## Nb3Ir5 intermetallic [No. 65]
r2SCAN results
volume: 15.4 Å³/atom

## Rb3PbPu3S8 [R-3m]
r2SCAN+rVV10 results
field gradient Vzz (Rb): -4.85 ×10²¹ V/m²
field gradient's asymmetry (Rb): 0.88
quadrupole coupling size (Rb): 15.7 MHz
highest NQR line (Rb): 8.78 MHz
field gradient Vzz (Pb): 1.56 ×10²¹ V/m²
field gradient's asymmetry (Pb): 0.27

## CsCN3O6 [No. 14]
r2SCAN results
energy of formation: -0.41 eV/atom

## KHgSbBr6 [No. 149]
r2SCAN+rVV10 results
computed least direct gap: 2.65 eV
computed band gap with spin-orbit coupling: 2.16 eV

## Ru5AuGa6 intermetallic [No. 71]
r2SCAN results
interband ε2 (0.5 eV): 90
interband ε2 (0.75 eV): 34
interband ε2 (1 eV): 18
interband ε2 (1.25 eV): 14
interband ε2 (1.5 eV): 12
interband ε2 (2 eV): 15

## Y2V3Ge4 [P21/c]
r2SCAN results
volume: 17.7 Å³/atom

## Pt3P2S8 [No. 164]
r2SCAN+rVV10 results
field gradient Vzz (P): -6.22 ×10²¹ V/m²
field gradient's asymmetry (P): 0.00

## AgGa4S7 [Pmn21]
r2SCAN+rVV10 results
field gradient Vzz (Ag): 15.5 ×10²¹ V/m²
field gradient's asymmetry (Ag): 0.30

## Na3SrB5O10 [No. 2]
r2SCAN results
mean Bader basin volume (Na): 8.8 Å³
mean Bader basin volume (Sr): 16.7 Å³
mean Bader basin volume (B): 1.6 Å³
mean Bader basin volume (O): 17.0 Å³

## Co2Ni4Zn intermetallic [No. 12]
r2SCAN results
remark: metallic, and in good metals electrons carry most of the heat
bulk over shear modulus: 2.27
longitudinal sound speed: 5.92 km/s
transverse sound speed: 3.12 km/s
mean sound speed: 3.49 km/s
Debye temperature: 469 K
minimum lattice thermal conductivity: 1.4 W/(m K)

## Rb3Y3HfS8 (rubidium yttrium hafnium sulfide) [No. 166]
r2SCAN+rVV10 results
cohesive energy with spin-orbit coupling: 5.19 eV/atom

## SrSn3Te4 (strontium tin telluride) [No. 65]
r2SCAN+rVV10 results
elastic constant (C44): 12.8 GPa
elastic constant (C55): 57.0 GPa
elastic constant (C66): 13.0 GPa

## Sc6PTe5 [C2/m]
r2SCAN results
bulk modulus: 64 GPa

## BaSiO3 [No. 15]
r2SCAN results
energy of formation: -3.24 eV/atom
lab value: BaSiO3 (P212121): formation enthalpy -1623.6 kJ/mol (298 K)

## InSnO2 [R-3m]
r2SCAN results
states at Fermi level with spin-orbit coupling: 0.12 per eV per atom

## UIrGe2 (uranium iridium germanide) [No. 71]
r2SCAN results
mean Bader basin volume (U): 20.9 Å³
mean Bader basin volume (Ir): 21.4 Å³
mean Bader basin volume (Ge): 17.4 Å³